Calculated properties

- ZnTi (P-6m2): hybrid DFT (HSE06) density of states within about 0.2 eV of the Fermi energy 0.571 states/eV per atom
- V3Ag4 (P6/mmm): vdW-DF-cx density of states within about 0.2 eV of the Fermi energy 0.693 states/eV per atom
- face-centered cubic metallic silver: v2-sregTM density of states within about 0.2 eV of the Fermi energy 0.269 states/eV per atom, average v_F 14.02 10⁵ m/s, Drude ħω_p (rms average over x, y and z) 9.063 eV, orientationally averaged ρλ figure of merit 8.550 10⁻¹⁶ Ω m²; vs experimental value: plasma energy 9.2 eV (optical constants)
- omega-zirconium (P6/mmm): DFT (r2SCAN) density of states within about 0.2 eV of the Fermi energy 0.913 states/eV per atom, average v_F 3.370 10⁵ m/s, Drude ħω_p (rms average over x, y and z) 3.932 eV, bare in-plane plasma frequency ω_p,ab 3.911 eV, Drude plasma energy ħω_p along the c axis 3.974 eV, orientationally averaged ρλ figure of merit 13.78 10⁻¹⁶ Ω m²
- NbNiGe (I4/mmm): DFT (PBEsol) density of states within about 0.2 eV of the Fermi energy 0.694 states/eV per atom, Hill shear modulus 98.27 GPa, Hill-averaged Young's modulus 253.9 GPa, Drude ħω_p (rms average over x, y and z) 3.014 eV, bare in-plane plasma frequency ω_p,ab 2.667 eV, Drude plasma energy ħω_p along the c axis 3.608 eV
- BaRhNiGa2 (I-4m2): LDA (VWN) density of states within about 0.2 eV of the Fermi energy 0.408 states/eV per atom
- AuPdCuZr (Pmmm): DFT (r2SCAN) density of states within about 0.2 eV of the Fermi energy 1.020 states/eV per atom, average v_F 2.991 10⁵ m/s
- SnLaN (P4/nmm): DFT (r2SCAN) density of states within about 0.2 eV of the Fermi energy 0.818 states/eV per atom, Drude ħω_p (rms average over x, y and z) 4.386 eV, bare in-plane plasma frequency ω_p,ab 5.322 eV, Drude plasma energy ħω_p along the c axis 1.030 eV, orientationally averaged ρλ figure of merit 14.02 10⁻¹⁶ Ω m², ρ_0λ within the basal plane 9.725 10⁻¹⁶ Ω m²